Calculated properties

Task: estimate the r2SCAN result for the (100) surface of manganese diboride (MnB2) (space group Pnma, #62).
Answer: E_surf 2.5 J m⁻²

Task: estimate the r²SCAN+rVV10 result for WNa5SbSe8(112) surface (space group I-4m2, #119).
Answer: E_surf 0.3 J m⁻²

Q: What does r2SCAN give for Ti2SrBaSi2O10(11-1) surface (space group Pc, #7)?
A: The E_surf is 0.9 J m⁻².

Task: estimate the LDA result for the (100) surface of NbPt7B (space group P4/mcc).
Answer: E_surf 2.0 J m⁻²